Simulation summary

* tetragonal AlCoCu$_{2}$ in P4mm: MACE-MPA-0 (machine-learned potential) Voigt–Reuss–Hill shear modulus 52.29 GPa, Hill Young's modulus E$_{H}$ 140.8 GPa, C11 166.7 GPa, C12 147.3 GPa, C13 135.1 GPa, C33 207.4 GPa
* cubic AgO$_{3}$V in Fd$\bar{3}$m: DFT (PBE) Voigt–Reuss–Hill shear modulus 31.15 GPa, Hill Young's modulus E$_{H}$ 87.10 GPa, C11 164.7 GPa, C12 131.2 GPa, C44 47.07 GPa